First-principles data

crystal, space group, case, theory, result
AlAs₂B₄P₃, "Imm2, no. 44", -, PBE0, calculated minimum direct band gap 2.365 eV
Cu₃Ga intermetallic, "Fm3̄m, no. 225", using the Co₃Ga cell parameters, r2SCAN, calculated E_g 0.00 eV
copper iron aluminum oxide (Cu₂FeAlO₄), "P3̄m1, no. 164", +1% (101̄0) biaxial strain, r2SCAN, max. atomic spin moment m_s 4.064 μ_B
HfRuRhIn, P-43m, -1.5% biaxial strain in the (111) plane, r2SCAN, volume per atom 16.2 Å^3/atom
HfO₅SeZr, "Pm, no. 6", -, DD-r2SCANH, calculated E_g 2.25 eV
copper manganese gallium sulfide (CuMnGaS₃), "P1, no. 1", up-up-down-down magnetic structure, PBEsol, max. atomic spin moment m_s 4.120 μ_B; energy relative to the solution from a ferromagnetic initial guess -11.96 meV per Mn atom
CaAuGa₆ intermetallic, "P4/mmm, no. 123", -, r2SCAN, a-axis length 4.410 Å; c-axis lattice parameter 8.032 Å; ρ_calc 6.968 g/cm3; average distance from each atom to its closest neighbor 2.651 Å; minimum first-shell coordination distance d_min of Ca 3.346 Å; d_max from Ca to its first coordination shell 3.395 Å
ruthenium palladium silicide (RuPdSi), "P4/nmm, no. 129", -, r2SCAN, ρ_calc 8.807 g/cm3; average distance from each atom to its closest neighbor 2.333 Å; a-axis length 3.907 Å; c-axis lattice parameter 5.819 Å; average of the 8 shortest interatomic distances from the Ru site 2.567 Å
Al₂Ga₄PSb₅, "P3m1, no. 156", +1.5% uniaxial deformation along [11̄00], PBEsol, calculated E_g 0.00 eV
1T-titanium disulphide, "P3̄m1, no. 164", "[11̄00], [112̄0] shear strain component = +4.5%", r2SCAN+D3(BJ), average distance from each atom to its closest neighbor 2.396 Å; minimum first-shell coordination distance d_min of S 2.396 Å; d_max from S to its first coordination shell 2.437 Å
hafnium zirconium cobalt boride (HfZrCo₂B₆), "C2/m, no. 12", -, r2SCAN, E_f -0.65 eV atom⁻¹
Rh₂Pt₇ intermetallic, "Fmmm, no. 69", -, r2SCAN, Debye temperature from elastic wave velocities 270.4 K